Computed values

crystal & space group & case & theory & remark & result \\
\hline
IPSrZr & R3m, no. 160 & (11-20) surface plane, 6.1 Å thick & v2-sregTM & - & average DOS within approximately ±0.2 eV of the Fermi level 0.679 states/eV per atom \\
Mo$_{2}$V$_{3}$W$_{3}$ & Immm, no. 71 & (010) surface plane, 10.9 Å thick & vdW-DF3-opt2 & - & average DOS within approximately ±0.2 eV of the Fermi level 0.764 states/eV per atom \\
InMgPt$_{2}$ & I4/mmm, no. 139 & (100) surface plane, 8.3 Å thick & HISS & doubtful & average DOS within approximately ±0.2 eV of the Fermi level 0.304 states/eV per atom \\
AlCoGe & P4/nmm, no. 129 & (100) surface plane, 11.7 Å thick & rVV10+SOC & - & average DOS within approximately ±0.2 eV of the Fermi level 0.533 states/eV per atom; highest spin magnetic moment among all atomic sites 0.192 μB; largest orbital moment magnitude on any atom 0.005 μB \\
LaAuSi & P-6m2 & (11-20) surface, 4.3 Å film & DFT-PBEsol & - & average DOS within approximately ±0.2 eV of the Fermi level 0.974 states/eV per atom \\
K2NiF4-type AgCs$_{2}$F$_{4}$ & I4/mmm, no. 139 & - & optPBE-vdW & - & average DOS within approximately ±0.2 eV of the Fermi level 0.453 states/eV per atom \\
Co$_{3}$Fe$_{3}$Mn & R3m, no. 160 & (11-20) surface plane, 3.7 Å thick & DFT-r2SCAN & - & average DOS within approximately ±0.2 eV of the Fermi level 0.612 states/eV per atom; spin polarization P close to the Fermi level -66.96 %; highest spin magnetic moment among all atomic sites 4.117 μB \\
AlAuNb & I4mm, no. 107 & (100) surface plane, 8.9 Å thick & MS0 & - & average DOS within approximately ±0.2 eV of the Fermi level 0.559 states/eV per atom \\
In$_{3}$Pd$_{2}$Sc$_{3}$ & P-62m, no. 189 & (10-10) surface plane, 6.4 Å thick & DFT-r2SCAN & - & average DOS within approximately ±0.2 eV of the Fermi level 0.825 states/eV per atom \\
CrRh3 & P-6m2 & (11-20) surface, 8.0 Å film & HSE03 & - & average DOS within approximately ±0.2 eV of the Fermi level 0.812 states/eV per atom \\
Mg2GaGe & P21/m & (010) surface, 7.9 Å film & DFT (LDA) & - & average DOS within approximately ±0.2 eV of the Fermi level 0.433 states/eV per atom \\
AuBa$_{2}$Mg & R3m, no. 160 & - & DFT-HSE06 & - & average DOS within approximately ±0.2 eV of the Fermi level 0.738 states/eV per atom; ⟨v$_{F}$⟩ 4.401 10⁵ m/s \\
FeNi$_{6}$Pd$_{2}$ & C2/m, no. 12 & (010) surface plane, 5.3 Å thick & DFT-HSE06 & - & average DOS within approximately ±0.2 eV of the Fermi level 0.240 states/eV per atom; spin polarization P close to the Fermi level -4.25 %; highest spin magnetic moment among all atomic sites 3.507 μB \\
CuGa$_{2}$Pd$_{3}$ & P4/mmm, no. 123 & - & v2-sregTM & - & average DOS within approximately ±0.2 eV of the Fermi level 0.406 states/eV per atom \\
iron diboride (FeB$_{2}$) & - & thin film exposing the (10-10) face, slab thickness of about 10 Å & WC & - & average DOS within approximately ±0.2 eV of the Fermi level 0.398 states/eV per atom; spin polarization P close to the Fermi level 0.57 %; highest spin magnetic moment among all atomic sites 1.049 μB \\
IrRh3 & Pm-3m & (111) surface, 4.4 Å film & optB88-vdW & - & average DOS within approximately ±0.2 eV of the Fermi level 1.601 states/eV per atom \\
C$_{2}$TeY$_{4}$ & R-3m, no. 166 & (11-20) surface plane, 5.5 Å thick & DFT-PBEsol & - & average DOS within approximately ±0.2 eV of the Fermi level 0.834 states/eV per atom \\
C$_{3}$Ti$_{2}$W$_{2}$ & C2/m, no. 12 & (010) surface plane, 7.6 Å thick & DFT-HSE06 & - & average DOS within approximately ±0.2 eV of the Fermi level 0.407 states/eV per atom \\
As$_{2}$AuPdSr & - & thin film exposing the (100) face, ~9 Å thick, indexed on the ordered crystal's axes, outermost Au replaced by Cd & DFT-HSE06 & - & average DOS within approximately ±0.2 eV of the Fermi level 0.278 states/eV per atom \\
Au2AgIn & I-4m2 & (100) surface, 4.1 Å film & DFT-PBEsol & doubtful & average DOS within approximately ±0.2 eV of the Fermi level 0.253 states/eV per atom \\
Al$_{2}$Ga$_{2}$Rh$_{3}$ & R-3m, no. 166 & (0001) surface plane, 13.5 Å thick & DFT-PBEsol & - & average DOS within approximately ±0.2 eV of the Fermi level 0.500 states/eV per atom \\
IrTa$_{3}$Zr$_{2}$ & P6$_{3}$/mmc, no. 194 & (10-10) surface plane, 9.5 Å thick & DFT-HSE06 & - & average DOS within approximately ±0.2 eV of the Fermi level 0.899 states/eV per atom \\
Ta5Au & Cmmm & (100) surface, 5.1 Å film & DFT-HSE06 & - & average DOS within approximately ±0.2 eV of the Fermi level 0.662 states/eV per atom \\
Ta2MoS5Se & Cm & sheet, 1 layer & r²SCAN+D3(BJ) & - & average DOS within approximately ±0.2 eV of the Fermi level 0.591 states/eV per atom \\
MoRh$_{2}$Ti$_{3}$ & P-3m1, no. 164 & (10-10) surface plane, 11.3 Å thick & DFT-PBEsol & - & average DOS within approximately ±0.2 eV of the Fermi level 0.666 states/eV per atom \\
CoMo$_{4}$Ta$_{5}$ & P4/mmm, no. 123 & (110) surface plane, 4.5 Å thick & DFT-HSE06 & doubtful & average DOS within approximately ±0.2 eV of the Fermi level 0.841 states/eV per atom \\
AlBa$_{2}$Pt$_{2}$ & R-3m, no. 166 & (10-10) surface plane, 7.5 Å thick & DFT-HSE06 & - & average DOS within approximately ±0.2 eV of the Fermi level 0.516 states/eV per atom \\
IrRh$_{4}$ & I4/m, no. 87 & - & DFT-PBEsol & - & average DOS within approximately ±0.2 eV of the Fermi level 1.220 states/eV per atom \\
O3-LiMoO$_{2}$ & - & (10-10) surface plane, 4.0 Å thick & DFT-PBEsol & - & average DOS within approximately ±0.2 eV of the Fermi level 0.325 states/eV per atom \\
VMoRu & P4/nmm & - & r²SCAN+D3(BJ) & - & average DOS within approximately ±0.2 eV of the Fermi level 0.659 states/eV per atom \\
Bi$_{2}$HgSn & R-3m, no. 166 & (11-20) surface plane, 8.8 Å thick & r²SCAN+rVV10 & - & average DOS within approximately ±0.2 eV of the Fermi level 0.592 states/eV per atom \\
AgBaSn & P4/nmm, no. 129 & (100) surface plane, 4.9 Å thick & BEEF-vdW & doubtful & average DOS within approximately ±0.2 eV of the Fermi level 0.609 states/eV per atom \\